Computed values

We ran DFT (r2SCAN) on anti-CdI2-type Ti2O in P-3m1 and found that its r2SCAN square-wire resistivity ρ (w = 8 nm, T = 300 K) is 22.8 μΩ cm.